{"formula": "TlPb2Cl2F5", "sg": "C2/m", "xc": "DFT (r2SCAN)", "electronic permittivity by r2SCAN": 4.10}
{"formula": "SiBS3", "sg": "P-3", "xc": "DFT (r2SCAN)", "electronic permittivity by r2SCAN": 5.11}